With DFT-r2SCAN, we obtain for pyrochlore Gd2Mo2O7 a formation energy of -2.87 eV atom⁻¹.
Calculations on Rb4In2S5 (P-1) with r²SCAN+rVV10 yield a formation energy of -1.24 eV atom⁻¹.